Calculated properties

| compound | case | method | remark | result |
|---|---|---|---|---|
| amorphous-phase SrTiO₃ | reaction Sr-O + NH3 → Sr-NH2 + H-O of one molecule with one Sr-O bond, one Sr–O bond (2.41 Å, chosen for a low saddle-point energy), Sr under attack 7-fold coordinated by O, leaving O shared by 2 Ti and 1 Sr at 106° and 159° to the bond | r2SCAN+rVV10 | a learned potential made the glass; other bonds change too; rough, as the saddle's unstable mode wasn't resolved; the attacked bond doesn't fully break | zero-point correction to the transition-state energy (relative to the free gas and the empty glass) 0.03 eV |
| amorphous HfAl2O5 | reaction Al-O + H2 → Al-H + H-O of one molecule with one Al-O bond, at one 1.82 Å bond picked as typical, with the attacked Al bonded to 5 O, and the leaving O to 3 Al at angles of 98° and 132° to the bond | r2SCAN+rVV10 | a learned potential made the glass; other bonds change too; the attacked bond doesn't fully break | zero-point correction to the transition-state energy (relative to the free gas and the empty glass) 0.15 eV; zero-point correction to the reaction energy (from the free gas and the empty glass) 0.29 eV |
| SiO₂ (amorphous, Si:OH = 6:1, model formula Si₃₆O₇₅H₆) | reaction Si-OH + HBr → Si-Br + H2O of one molecule with one Si-OH bond, at a representative 1.61 Å Si–O bond, with the attacked Si coordinated by 4 O, and the leaving O by 1 H and 1 Si at 125° to that bond | r2SCAN+rVV10 | the glass is a bond-switching model; rough, as the saddle's unstable mode wasn't resolved; a higher saddle may lie on the way | zero-point correction to the transition-state energy (relative to the free gas and the empty glass) 0.14 eV |
| Ge(100)-(2×1), with one H on each dimer atom | etch step (*Ge)2(*GeH)Ge(NH2) + HCl(g) → (*Ge)2GeCl(NH2) + *GeH2 (HCl breaking the Ge-Ge dimer bond), 1.28 nm² cell | r2SCAN+rVV10 | - | zero-point correction to the transition-state energy (relative to the separated reactants) -0.03 eV; zero-point correction to the reaction energy (from the separated reactants to the product) 0.06 eV |
| amorphous-phase SnO₂ | reaction Sn-O + NH3 → Sn-NH2 + H-O of one molecule with one Sn-O bond, one scissile bond of 2.05 Å selected for a low-lying transition state, with 5 O around the target Sn and 3 Sn around the leaving O, whose other bonds are at 106° and 126° to it | r2SCAN+rVV10 | a learned potential made the glass; other bonds change too; the attacked bond doesn't fully break | zero-point correction to the transition-state energy (relative to the free gas and the empty glass) 0.04 eV; zero-point correction to the reaction energy (from the free gas and the empty glass) 0.14 eV |
| amorphous-phase HfSiO₄ | reaction Si-O + NH3 → Si-NH2 + H-O of one molecule with one Si-O bond, at one 1.59 Å bond of the attacked SiO4 unit, selected for low transition-state energy, the leaving O bridging 1 Si and 1 Hf at an angle of 117° | r2SCAN+rVV10 | a learned potential made the glass; other bonds change too; the attacked bond doesn't fully break | zero-point correction to the transition-state energy (relative to the free gas and the empty glass) 0.06 eV; zero-point correction to the reaction energy (from the free gas and the empty glass) 0.11 eV |